When Cs2KF3 [I4/mmm, #139] is calculated with PBEsol, the lowest Γ-point phonon frequency excluding acoustic modes (imaginary reported as negative) is -125.2 cm⁻¹, the mean clamped-ion dielectric constant is 2.119, the directionally averaged long-wavelength refractive index is 1.456 and the refractive index difference n_e − n_o is -0.021.